Calculated properties

formula & symmetry & case & method & remark & result \\
\hline
CH$_3$OH* → CH$_3$O* + H* on Mo(110) precovered with 8.0 O/nm² & - & in-plane cell area 1.12 nm² & rev-vdW-DF2 & not checked against measurements & energy of reaction with all species adsorbed separately -1.26 eV \\
(0001) face of alpha-quartz SiO$_2$ bearing 9.7 geminal silanols per square nanometer & - & etch step (*O)SiF3 + PF3(g) → *OPF2 + SiF4(g) (PF3 breaking the last Si-O back bond; once the site has reacted with 1 HF), simulation cell of 1.44 nm² & HSE06-D3(BJ)//r²SCAN+rVV10 with a ωB97M-V cluster correction & not checked against measurements & pre-reaction adsorption energy (negative = favorable) -0.19 eV; E(separated products) − E(separated reactants) 0.43 eV; energy change on forming the adsorbed products from the separated reactants 0.14 eV \\
clean (010) face of orthorhombic NiSi (Pnma, shortest axis b) & - & surface Si atom (bonded to 4 Ni and Si, and to Hf and I of the adsorbate; 0.1 Å below the adsorbate-free surface's top heavy atom) beside intact adsorbed HfI4, coverage = 0.89/nm2 & PBEsol ΔSCF on r²SCAN+rVV10 geometries & its lab check passed, but had no case like this; the thin slab distorts; the surface is metastable, as it has a lower form; partly dissociated, with a bond stretched by over 18%; at best metastable, as a reacted form is lower & E$_B$(Si 2p3/2) (E$_F$ = 0, calibrated to one experimental line) 99.53 eV; Si 2p3/2 core-level shift with respect to the substrate line -0.23 eV \\
dangling-bond center Ga2In≡As• with added H near the interface of Al$_2$O$_3$-capped In$_{0.5}$Ga$_{0.5}$As(110) & - & depth 0.6 Å in In$_{0.5}$Ga$_{0.5}$As from interface 1, upper In$_{0.5}$Ga$_{0.5}$As(110)/Al$_2$O$_3$ interface & HISS & one site in one model; a lower structure may be missing; includes a wider rearrangement of the stack; the carrier is trapped on other atoms nearby; the same calculation in HSE06 missed its lab check & energy of the +2/+1 transition level relative to the valence-band edge of In$_{0.5}$Ga$_{0.5}$As 0.00 eV \\
zinc-blende aluminium arsenide & - & Cr on the Al site, q = -1, S = 4/2, without phonon–carrier scattering, n$_{def}$ = 1×10²⁰ cm⁻³ & PBEsol (partly with r²SCAN force constants) + T-matrix and Boltzmann transport & the same calculation in r2SCAN missed its lab check on dopants that give free carriers; the defect's scattering is probably a little low; leaves out scattering by the defect's spin or reorientation; from a small supercell, whose images affect the defect strongly; sensitive to a small gap between the defect's levels & decrease in the lattice contribution to the thermal conductivity at 300 K 72 %; excess thermal resistivity at 300 K 36 m K/kW \\
SrF$_2$(111) & - & reaction Sr* + 2 F* + 2 NH3(g) → Sr vacancy + Sr(NH2)2(g) + 2 HF(g) at a top Sr atom (originally bonded to 7 F), surface area of 1.29 nm² per cell & r²SCAN+rVV10 & this method missed its lab check on which materials etch & ΔE$_{rxn}$ per atom removed (overall reaction) 10.18 eV \\
lead-doped 4H-SiC (P6_3mc) with [Pb_C] = 7.6×10²⁰ cm⁻³ (1.56% of that sublattice) & - & neutral dopant in a periodic supercell, hexagonal site with 4 Si neighbors, undoped r2SCAN lattice parameters, 3m site symmetry, without SOC & LAK on r²SCAN geometries & not checked against measurements; another form is close in energy, and other methods may prefer it & CB velocity ratio (doped/undoped, corrected for zone folding, at the E$_F$ expected for 1 e⁻ per dopant) 0.95; spectral weight retained by the unfolded CB at the energy that one electron per dopant would fill it to 92 %; site-projected CB weight on Pb (at the filling level for 1 electron/dopant) 3.0 %; percentage contribution of the replaced atom to the undoped conduction band, at the level it would fill to if each dopant gave one electron 0.3 % \\
the aqueous equilibrium [Sn(C2O4)(H2O)2] + C2O4²⁻ ⇌ [Sn(C2O4)2]²⁻ + 2 H2O & - & ligand, in any protonation state: oxalate & ωB97M-V/SMD//B3LYP-D4 with no outer waters & this method missed its lab check; the method's mean absolute error on like measurements is 9.3 log units & log stability constant (log₁₀ K) at 25 °C 12.8; standard Gibbs free energy change for the reaction at 25 °C -73.0 kJ/mol \\
zinc-blende indium monophosphide & F-43m, cubic & Mg on the In site neighboring P on the In site, charge +1, Cs symmetry, local vibrational mode: the 6th highest of 12 found about its light atoms, mostly of atoms other than the defect's P and Mg, in a phonon gap & r²SCAN & further local modes may be missing & maximum single-atom fractional contribution to the kinetic energy of the mode among the 3 phosphorus atoms 2.27 Å from the defect's phosphorus atom 0.31; modal kinetic energy fraction (one P at 2.23 Å from the defect P) 0.25; weight in the mode's kinetic energy distribution (KED) of a single P at 2.27 Å from the defect P, 2nd highest of 3 such atoms 0.12; proportion of the vibrational mode's kinetic energy localised on the magnesium of the defect 0.07; fraction of the mode's kinetic energy on one P atom 2.27 Å from the defect P (3rd largest among 3 such atoms) 0.07; fraction of the mode's kinetic energy on a P atom 2.55 Å from the defect's Mg atom 0.03 \\
cubic SrTiO$_3$:Ge (Pm-3m) with Ge_Ti on 3.7% of Ti sites, 6.2×10²⁰ cm⁻³ & - & periodic neutral impurities, r2SCAN lattice of the undoped host, spin-orbit coupling neglected & r²SCAN & not checked against measurements & dopant-induced shift of the lowest CBM sublevel 0.023 eV; unfolded spectral weight of the lowest component of the split conduction band minimum 88 %; shift with doping of the next-to-lowest level of the split conduction band minimum (CBM) 0.230 eV; spectral weight (split conduction band edge, 2nd-lowest level) 9 % \\
(001)-oriented m-Hf$_{0.5}$Zr$_{0.5}$O$_2$ (P21/c) between two iridium (110) electrodes shorted to each other & - & 8 cation planes thick, ordered alloy, clamped to the polar phase's lattice, twofold axis a along the polar phase's long axis, fcc Ir strained to fit the film, abrupt single-domain model & r²SCAN+rVV10 & the same calculation in HSE06 missed its lab check & average electron Schottky barrier of the top and bottom interfaces 2.08 eV; valence band offset to the electrode Fermi level, averaged over both interfaces 2.29 eV \\
O$_2$ interstitial in amorphous Ga-Zn oxide with a cation ratio of Ga:Zn = 1:1 & - & averaged over sites bordering voids & r²SCAN + transition-state theory & a learned potential made the glass; not checked against measurements; it may sooner change its charge at most sites; a lower hop is often missed; one hop doesn't show how mobile it is & log10 of the hop frequency (s⁻¹) of O$_2$ over its lowest migration barrier at 100 °C, q = 0 -4.2; log10 of the hop frequency (s⁻¹) of O$_2$ over its lowest migration barrier at 250 °C, q = 0 0.4; log10 of the hop frequency (s⁻¹) of O$_2$ over its lowest migration barrier at 400 °C, q = 0 3.0 \\
reaction Co(Me-amd)2* → Co(CH3NC(CH3)NCH2)(Me-amd)* + H* on Co/Si-terminated CoSi(100) precovered with 2.6 N(CH3)2 per nm² & - & 1.56 nm² cell, Me-amd: N,N'-dimethylacetamidinate & r²SCAN+rVV10//rev-vdW-DF2 & the same calculation in rev-vdW-DF2 missed its lab check on clean surfaces' barriers; the clean surface was searched harder than the layer; the slab's lower magnetic state isn't used; may be bound too weakly, as this method favours another spin; it binds differently on the clean surface & transition-state energy relative to that on the clean surface, both referenced to the gas phase 2.34 eV \\
m-hafnium dioxide & - & N on the O site neighboring Sr on the Hf site, charge +2, spin 1/2, on the O site with 3 Hf at a mean 2.08 Å, about C1 symmetry, nucleus: O with 1 N at 1.38 Å and 3 Hf at 2.24 to 2.37 Å, 1.38 Å from the atom with the most spin & PBEsol on HSE06 geometries & - & isotropic ¹⁷O hyperfine constant A$_{iso}$ -6.57 MHz; ¹⁷O dipolar hyperfine coupling T (A∥ = a$_{iso}$ + 2T) -20.9 MHz; eQV_zz/h at the ¹⁷O nucleus -10.9 MHz; atomic spin population (Voronoi partitioning) 0.117 electrons \\
GaN(0001) with three F for every four top Ga atoms & - & ligand transfer F* + Si(CH3)4 → CH3* + SiF(CH3)3, which hands CH3 to a top Ga atom (originally bonded to 3 N and 3 F), surface area of 1.40 nm² per cell & r²SCAN+rVV10 & not checked against measurements; other bonds change too; the polar slab has an unscreened field & E$_{rxn}$, isolated reactants to isolated products -0.74 eV; ΔE$_{des}$ of the gaseous product 0.94 eV \\
As vacancy near the pseudomorphic Al$_{0.25}$Ga$_{0.75}$As/GaAs(001) interface & - & 2.1 Å from interface 1 on the Al$_{0.25}$Ga$_{0.75}$As side, at a site with 1 Al and 3 Ga nearest neighbours & HSE06 & one site in one model; one charge is only metastable; this method missed its lab check & configuration coordinate displacement ΔQ for the +3/+1 transition 13.1 amu^½ Å \\